## Pt2TiHf3N [Immm]
DFT (r2SCAN) results
hafnium 5d occupation number per atom: 2.8
Hf 5d-band center vs. E_F (occupied states): -2.70 eV
titanium 3d occupation number per atom: 2.7
Ti 3d-band center vs. E_F (occupied states): -2.33 eV
platinum 5d occupation number per atom: 8.8
Pt 5d-band center vs. E_F (occupied states): -4.00 eV

## C5H9EuN2O8 [C2221]
r2SCAN+rVV10 results
computed band-gap energy: 0.8 eV

## Y3Al [P63/mmc]
DFT (r2SCAN) results
ρλ along the worst axis: 26.8 ×10⁻¹⁶ Ω m²
current spin polarization: -7 %

## PdMnGe [P-62m]
DFT (r2SCAN) results
nearest-neighbour bond length d(Pd–Ge): 2.48 angstrom
nearest-neighbour bond length d(Mn–Ge): 2.71 angstrom

## InLa2SbO7 [Imma]
r2SCAN + SOC results
valence-band spin-splitting energy: 0.00 meV
linear spin-splitting coefficient for holes: 0.00 eV Å
CB spin splitting: 0.00 meV
conduction-band spin-splitting coefficient α: 0.00 eV Å

## Ba5Bi4 [Cmce]
r2SCAN+rVV10 shifted to the HSE06 gap results
refractive index along the a axis at 589 nm: 3.83
refractive index for 589 nm light polarised parallel to the b-axis: 3.67
index of refraction along c at a wavelength of 589 nm: 3.76

## ZnVMoO4 [C2/c]
r2SCAN+U results
zinc electric field gradient (V_zz): 1.16 ×10²¹ V/m²
EFG asymmetry parameter η at the Zn site: 0.32
magnitude of C_Q(Zn): 3.41 MHz
highest Zn NQR frequency: 1.00 MHz
vanadium electric field gradient (V_zz): -7.41 ×10²¹ V/m²
EFG asymmetry parameter η at the V site: 0.38

## MgSnSb [Cm]
r2SCAN+rVV10 results
44 component of the elastic stiffness tensor in Voigt notation: 16.5 GPa
55 component of the elastic stiffness tensor in Voigt notation: 8.2 GPa
66 component of the elastic stiffness tensor in Voigt notation: 14.9 GPa
15 component of the elastic stiffness tensor in Voigt notation: 1.8 GPa
25 component of the elastic stiffness tensor in Voigt notation: -1.4 GPa
35 component of the elastic stiffness tensor in Voigt notation: -0.7 GPa

## Ni6VGe [P4/mmm]
DFT (r2SCAN) results
magnetic moment per atom: 0.0 μB per atom

## ZnSr2GeN [P21/m]
DFT (r2SCAN) results
magnetic moment per atom: 0.0 μB per atom

## Co2VO3(PO4) [Cm]
r2SCAN+U shifted to the HSE06 gap results
threshold energy for direct absorption of 1 per micrometer: 3.24 eV
computed blueshift of the absorption onset from the bandgap: 0.14 eV
threshold energy for direct absorption of 10 per micrometer: 3.42 eV
α at 589 nm (direct transitions only): 0.00 per μm
ideal PCE at 0.5 μm absorber thickness (direct transitions only): 2.4 %

## AuHo3O6 [P-1]
DFT (r2SCAN) results
m_e* at 7° from b: 1.0 mₑ
effective mass m_n* for electrons 19° away from the a axis: 3.2 mₑ
electron effective mass along a direction 8° from [10−1]: 7.6 mₑ

## PdNiAs4 [P21/c]
DFT (r2SCAN) results
nickel 3d occupation number per atom: 8.7
Ni 3d-band center vs. E_F (occupied states): -2.61 eV
palladium 4d occupation number per atom: 8.9
Pd 4d-band center vs. E_F (occupied states): -4.02 eV
arsenic 4s occupation number per atom: 1.7
As 4s-band center vs. E_F (occupied states): -10.94 eV

## SnAl3Au4La2 [P-4m2]
DFT (r2SCAN) results
mean Bader charge on lanthanum atoms: 1.61 e
mean Bader charge on gold atoms: -2.00 e
mean Bader charge on aluminum atoms: 1.52 e
mean Bader charge on tin atoms: 0.21 e

## Cu2ScSi2 [I4/mmm]
DFT (r2SCAN) results
V/N: 14 Å³ per atom

## In6Ni6Sc [Immm]
DFT (r2SCAN) results
11 component of the elastic stiffness tensor in Voigt notation: 200 GPa
12 component of the elastic stiffness tensor in Voigt notation: 74.0 GPa
13 component of the elastic stiffness tensor in Voigt notation: 85.0 GPa
22 component of the elastic stiffness tensor in Voigt notation: 247 GPa
23 component of the elastic stiffness tensor in Voigt notation: 73.1 GPa
33 component of the elastic stiffness tensor in Voigt notation: 209 GPa